| Compound | System | Functional | Remark | Result |
|---|---|---|---|---|
| SiO2(101) surface (α-cristobalite) bearing 4.9 OH/nm² as single silanols | reaction O-Si(SiCl3)Cl2* + H2O + H2O → O-Si(SiCl3)Cl(OH)* + HCl + H2O (co-reactant's ligand exchange; following O-H* + Si2Cl6 → O-Si(SiCl3)Cl2* + HCl; the grafted Si is bonded to one O of the surface; SiCl3 = trichlorosilyl), slab model with a 1.63 nm² lateral cell | r2SCAN+rVV10 | - | ZPE shift of the forward reaction barrier, from the adsorbed state -0.04 eV; ΔZPE of the transition state relative to the separated reactants 0.16 eV; zero-point correction to the co-adsorption energy of both molecules before reaction 0.20 eV; difference in zero-point energy between the separated products and the separated reactants (products minus reactants) -0.05 eV |
| gas-phase dissociative electron attachment e⁻ + MeCp → C6H6⁻ (SMILES CC1=CC=C[C]1) + H | parent molecule: methylcyclopentadienyl radical | r2SCAN-D4//ωB97X-D3(BJ) | not checked against measurements | thermochemical threshold at 0 K 3.14 eV |